Formula & Space group & System & Functional & Result & experimental value \\
\hline
ordered Hf0.75Zr0.25C & Cmmm, #65 & dilute Cu solute & r²SCAN & enthalpy of solution of Cu 2.49 eV; solution energy of Cu at the solubility limit 2.52 eV; misfit volume of Cu 10.0 Å³; heat of solution at saturation minus that from the element 0.03 eV & - \\
CuAl3O6(10-1) & C2, #5 & - & r²SCAN+U & E_surf 1.6 J m-2 & - \\
FeIr4B2 & P-3m1, #164 & - & r²SCAN & bulk modulus B 293 GPa & - \\
Sn2O(SO4) & P-421c & - & r²SCAN & heat of formation -1.5 eV/atom & - \\
GeS & P213 & - & r²SCAN+rVV10 & heat of formation -0.2 eV/atom & GeS (orthorhombic, Pnma): formation enthalpy -69 kJ/mol, or -0.358 eV/atom \\
NaCuMgSnS4 & Pc, #7 & - & HSE & calculated smallest direct band-gap energy Eg,dir 2.48 eV; volumetric mass density 3.16 g/cc & - \\
MgBe2F6 & P43212, #96 & - & HSE & calculated bandgap 9.5 eV & - \\
NiIn3 & P42/mnm & (101) surface & the study of adsorption in HSE06 (starting from r²SCAN's structures) & HSE06 adsorption energy of H -0.21 eV; ΔE_ads(CO) at the HSE06 level -1.11 eV; HSE06 adsorption energy of H relative to that of CO 0.91 eV & - \\
KNa2Sc4Cu5Sn5 & P3m1, #156 & - & r²SCAN+rVV10 & weighted surface energy γ̄ (Wulff shape) 0.38 J m-2; surface area fraction of the dominant form on the equilibrium crystal shape 75 %; flatness of the crystal's equilibrium form 5.65; elongation of the equilibrium crystal habit 1; particle sphericity from the Wulff construction 0.58; formation energy E_f of 5 nm NPs -0.307 eV/atom & - \\
Zn2As2O7 & Fdd2, #43 & - & r²SCAN & Debye velocity vD 3.20 km/s; maximum sound velocity over all directions 7.18 km/s; min. single-crystal sound speed (all directions) 2.59 km/s; polycrystalline acoustic impedance 27.1 MRayl; minimum lattice thermal conductivity at 300 K (Cahill model) 1.03 W/m-K & - \\
Li6Nb2O7 & P-1, #2 & - & r²SCAN & volume per atom 10 A^3/atom & - \\
Cu3Ta6WO19 & P63/m, #176 & - & r²SCAN & maximum on-site magnetic moment 0.44 Bohr magnetons; net magnetization 0.00 T; ferromagnetic stabilization energy relative to the lowest competing magnetic order -4 meV per magnetic atom & - \\